First-principles data

reaction IrCp(CO)2* → IrCp(CO)* + CO* on Ir(100) by RPBE//rev-vdW-DF2 (remark: an adsorbate's ring lies on the surface, and has nearly left its metal; it probably has a faster way to split; no saddle, as the path falls straight to the products) → energy of the highest point on the proposed path relative to the adsorbed reactant 0.11 eV